Computed values

We ran PBEsol on cobalt disilicide (CoSi2) [#225] (fluorite phase, relaxed tensile test along [100], constant confining pressure of 4 GPa, σ and ε referenced to the hydrostatically compressed crystal) (remark: past the first instability in r2SCAN) and found that its σ_true at 15% tensile strain is 17.0 GPa, its σ_true at 17.5% tensile strain is 19.2 GPa, its σ_true at 20% tensile strain is 21.8 GPa, its σ_true at 22.5% tensile strain is 24.9 GPa, its σ_true at 25% tensile strain is 27.9 GPa and its σ_true at 27.5% tensile strain is 30.7 GPa.